First-principles data

## clean W(110) surface, surface W atom (bonded to 10 W, and to F of the adsorbate; level with the adsorbate-free surface's top heavy atom; one of 4 alike) beside the adsorbed product of the step WF6 → WF5* + F*, coverage 0.88 per nm²
r²SCAN ΔSCF on r²SCAN+rVV10 geometries results
remark: its lab check passed, but had no case like this; the product may have lower forms
E_B(W 4f7/2) (E_F = 0, calibrated to one experimental line): 31.42 eV
ΔBE(W 4f7/2) vs. the substrate peak: 0.03 eV
W 4f7/2 CLS in the initial-state approximation, relative to the substrate peak: 0.21 eV
W 4f7/2 core-level shift from the substrate line (final-state part only): -0.18 eV